crystal	case	method	remark	result
rutile GeO2	As_Ge-Sb_Ge pair, lowest-energy configuration for each charge state	HSE06	not checked against measurements	hydrostatic strain-induced shift in formation energy for charge state q = 0 at ΔV/V = -1.5% 403 meV; hydrostatic strain-induced shift in formation energy for charge state q = 0 at ΔV/V = +1.5% -385 meV; change in defect formation energy at -2% biaxial strain in the (001) plane for charge state 0 615 meV; change in defect formation energy at +2% biaxial strain in the (001) plane for charge state 0 -492 meV; formation energy relative to the unstrained crystal at -1% strain under [100] uniaxial stress, defect charge 0 74 meV; formation energy relative to the unstrained crystal at +1% strain under [100] uniaxial stress, defect charge 0 -79 meV
the reaction RuCl4* + Si* → RuCl3* + SiCl* on Ru(0001) precovered with 11.8 Si per nm²	1.02 nm² cell	harmonic transition-state theory on RPBE//rev-vdW-DF2	it may split as it lands; the layer has a lower arrangement that the search missed; the barrier may be too high, as the path starts above the reactants' lowest state; the surface itself rearranges; a lower path, on which other bonds change too, may exist; only an estimate, as no saddle converged; may be too fast, as any rise to the separated fragments isn't counted	log10 of the forward reaction rate per site in s⁻¹ at unit coverages and 200 °C -1.6; log10 of the forward reaction rate per site in s⁻¹ at unit coverages and 300 °C 1.1; log10 of the forward reaction rate per site in s⁻¹ at unit coverages and 400 °C 3.0